{"formula": "bare Ru(0001) surface", "case": "Ta atom (bonded to 4 N, and to Ru of the surface) of intact adsorbed Ta(NtBu)(NEt2)3, surface concentration Γ = 0.63 nm⁻²", "xc": "RPBE ΔSCF on r2SCAN+rVV10 geometries", "remark": "not checked against measurements; less sure for a transition metal in a compound", "core-level Ta 4f7/2 binding-energy shift (relative to Ta bonded to 4 N in gaseous Ta(NtBu)(NEt2)3, after adding the adsorbate-free surface's work function) [eV]": -0.29}